compound, symmetry, method, total magnetic moment per atom [μB per atom], measured
MnBi, P63/mmc, r²SCAN, 1.83, saturation moment per atom = 1.9 μB (NiAs type)